We ran ωB97X-D3(BJ) on gaseous SiMe3(hfac)⁻ (doublet, anion of: (hexafluoroacetylacetonato)trimethylsilane) and found that its smallest C-Si-O angle is 74 degrees, its largest C-Si-O angle is 175 degrees and its O-Si-O angle is 69 degrees.